{"formula": "Sc2IrZn", "sg": "P4/mmm, tetragonal", "xc": "r²SCAN", "optical reflectivity R at 450 nm [%]": 42, "optical reflectivity R at 550 nm [%]": 46, "optical reflectivity R at 633 nm [%]": 53, "optical reflectivity R at 650 nm [%]": 55}
{"formula": "MoRuP2", "sg": "P6_3/mmc, hexagonal", "xc": "r²SCAN", "optical reflectivity R at 450 nm [%]": 48, "optical reflectivity R at 550 nm [%]": 50, "optical reflectivity R at 633 nm [%]": 50, "optical reflectivity R at 650 nm [%]": 51}